Mg4Rh3Cu [#166] was studied in PBEsol, where its N(E) within ~0.2 eV of E_F equals 0.354 states/eV per atom, its shear modulus (VRH average) equals 55.23 GPa, its modulus of elasticity (Hill average) equals 142.8 GPa, its elastic modulus C11 equals 205.4 GPa, its elastic modulus C12 equals 78.24 GPa and its elastic modulus C13 equals 59.84 GPa.

Ba2MnTeO6 [Fm-3m] (-1.5% biaxial strain in the (001) plane) was studied in PBE0 (remark: not the ground state), where its lowest optical phonon frequency at Γ (imaginary shown as negative) equals 85.10 cm⁻¹.

ordered GaP0.8Sb0.2 [#8] was studied in HLE17, where its electron effective mass m* equals 0.10 m_0.

α-Zn2V2O7 [C2/c] was studied in r²SCAN0, where its calculated band gap E_g equals 5.07 eV.

Mg2Cd2STe3 [#8] (1 GPa) was studied in TM, where its mean atomic volume equals 30.2 A^3/atom.

Within r2SCAN, Mn2ZnGaGe2 [Cmcm] is found to have a mean atomic volume of 15.0 A^3/atom.

Within HSE06, Ba2LuPO6 [Fm-3m] (+0.8% biaxial strain in the (001) plane) is found to have a mean atomic volume of 12.7 A^3/atom.

Within PET-OMat-S (machine-learned potential), V4IrAu [#123] is found to have a compression modulus of 188 GPa.

Within GFN1-xTB (tight binding), Ge3Si2C [#119] is found to have a Debye temperature (elastic) of 391.9 K.

FrAgCu2Se2 [#12] was studied in PBEsol, where its mean atomic volume equals 30.7 A^3/atom.

rock-salt CaTe was studied in r2SCAN, where its shear modulus (VRH average) equals 26.42 GPa, its modulus of elasticity (Hill average) equals 65.01 GPa, its elastic modulus C11 equals 90.89 GPa, its elastic modulus C12 equals 14.83 GPa, its elastic modulus C44 equals 20.62 GPa and its ν (Hill average) equals 0.230.

Within r²SCAN+D3(BJ), VS2 [#136] is found to have a mean atomic volume of 17.1 A^3/atom.